First-principles data

r2SCAN+rVV10 run on bare Mo(110), surface Mo atom (bonded to 10 Mo, and to 2 Cl and W of the adsorbate; 0.2 Å above the adsorbate-free surface's top heavy atom) beside reacted WCl6 (split into Cl2W (on Mo) and 4 × Cl (on Mo)), coverage 0.89 per nm² (remark: other products may be lower) finished: shortest bond length Mo-Mo = 2.71 Å, longest bond length Mo-Mo = 3.24 Å, bond length Mo-Cl (to the adsorbate) = 2.62 Å, bond length Mo-W (to the adsorbate) = 3.06 Å